Calculated properties

According to GW (G0W0@r2SCAN), a neutral Te vacancy (site 4 of 5) in Zn8SeTe7 in Cm (32-atom cell) has a theoretical largest E_g near the Fermi energy of 1.896 eV and a theoretical energy separation between the highest filled and lowest empty states of 1.896 eV.
At the r²SCAN level, Mo4W2Si3 in C2 shows a theoretical energy gap of 0.00 eV.
According to PBEsol, a Rh_In center in Ni3In in P63/mmc (1 out of 6) has an energy of substitution of 0.72 eV.
According to HSE12s, a nanosheet of ordered Sn0.5Ge0.5S0.5Se1.5 in P21/m (1L) (remark: doubtful: differences from other cells or methods may come from unequal k-meshes, smearings or other settings) has a theoretical smallest valence-to-conduction band gap at the same k-point of 1.114 eV.
According to PBEsol, a neutral Ti_Hf center in Hf2Ti3Rh in R-3m (cell size N_atoms = 24) has a near-Fermi-level density of states (DOS, window half-width ≈ 0.4 eV) of 1.256 states/eV per atom.
According to HSE06, a neutral V_Y center (site 1 of 2) in NaYO2 in C2/c (32-atom cell, chemical potentials of the pure elements) (remark: doubtful: it includes the strain energy of another functional's geometry) has an E_f of 14.34 eV.
At the HISS level, the (010) surface of CaAg2GeF8 in Cmmm (7.6 Å thick layer) shows a theoretical energy gap of 5.06 eV.
At the PBEsol level, the (100) surface of ordered Hg0.75Zn0.25Se in I-42m (12.0 Å thick layer) shows an E_vac − E_CBM of 5.33 eV.
At the r²SCAN level, La2NiTiO6 in R-3 (remark: not the ground state) shows a lattice parameter a of 5.585 angstrom and a lattice constant c of 13.36 angstrom.
At the AM05 level, Ni substituting for W in W2B in I4/mcm (1 in 16) shows a near-Fermi-level density of states (DOS, window half-width ≈ 0.4 eV) of 0.490 states/eV per atom.
At the HSE06 level, a neutral Sn-on-Ge antisite in In2SnGeTe4 in P2/m (32-atom cell) shows a near-Fermi-level density of states (DOS, window half-width ≈ 0.4 eV) of 0.354 states/eV per atom.
According to MACE-MPA-0 (machine-learned potential), a neutral H_i center in ScOsGe in P-62m (27-atom cell, chemical potentials of the pure elements) has an E_f of -0.01 eV.